First-principles data

At the r2SCAN+D3(BJ) level, a neutral native tellurium interstitial in Hf$_2$SSe$_2$Te (P3m1, #156) (24 atoms/cell) (remark: doubtful) shows a density of states within about 0.4 eV of the Fermi level of 0.091 states/eV per atom.
At the LDA level, a chlorine dopant on a phosphorus site in LiFeP (P4/nmm, #129) (1-in-8 replacement) shows a density of states within about 0.4 eV of the Fermi level of 0.419 states/eV per atom.
In the lab, Fe2As (P4/nmm) shows an ordered moment of 1.28 μB (for Fe, 290 K, Fe I site). According to PBEsol, diiron arsenide (Fe$_2$As) (P$\bar{6}$2m, #189) has a density of states within about 0.4 eV of the Fermi level of 1.057 states/eV per atom, a spin polarisation near the Fermi level of -63.46 % and a largest spin moment on one atom of 2.282 μB.
According to TPSS, ordered Zr$_{0.5}$Hf$_{0.5}$N (P$\bar{6}$m2, #187) has a density of states within about 0.4 eV of the Fermi level of 0.259 states/eV per atom.
According to PBEsol, the neutral niobium vacancy in NbCo$_2$ (Fd$\bar{3}$m, #227) (24 atoms/cell) has a density of states within about 0.4 eV of the Fermi level of 1.428 states/eV per atom.
At the PBE level, Ga4N3P (P3m1) shows a density of states within about 0.4 eV of the Fermi level of 0.057 states/eV per atom.
According to PBE, a neutral tungsten antisite on the tantalum site in TaW$_2$ (Fmmm, #69) (36-atom supercell under -1.2% (001) biaxial strain ({110} of the parent cubic lattice)) has a density of states within about 0.4 eV of the Fermi level of 0.458 states/eV per atom.
At the PBEsol level, the neutral titanium vacancy in Hf$_2$TiCN$_2$ (P3m1, #156) (24 atoms/cell) shows a density of states within about 0.4 eV of the Fermi level of 0.166 states/eV per atom.